crystal & space group & functional & result \\
\hline
ScIrSi3 & I4mm & MACE-MPA-0 (machine-learned potential) & shear modulus (Hill average) 39.24 GPa; Young's modulus (Hill average) 107.4 GPa; elastic constant C11 161.0 GPa; elastic constant C12 101.2 GPa; elastic constant C13 117.6 GPa; elastic constant C33 278.9 GPa \\
ZrMoN2 & Pmm2 & SevenNet-0 (machine-learned potential) & shear modulus (Hill average) 108.4 GPa; Young's modulus (Hill average) 291.3 GPa; Poisson's ratio (Hill average) 0.344; longitudinal speed of sound in a polycrystal 7.549 km/s; transverse speed of sound in a polycrystal 3.679 km/s; elastic Debye temperature 550.6 K \\